Computed values

Task: estimate the HSE06+D3(BJ) result for In3Se2S (P3m1).
Answer: calculated largest eigenvalue gap in the neighborhood of the Fermi level 1.277 eV and calculated HOMO-LUMO energy gap ΔE_HL 1.277 eV

Task: estimate the r2SCAN result for a BaCo2Ga5(100) slab (Immm) (t_film = 6.1 Å).
Answer: DOS within ~0.2 eV of E_F 0.518 states/eV per atom